Simulation summary

formula  space group  functional  remark  mixing energy relative to Pb2CN2Cl2 and Pb2CN2Br2 in the C2/m structure [meV per atom]
Pb2CN2BrCl  Cm  AM05  doubtful: it includes the strain energy of another functional's geometry  1.732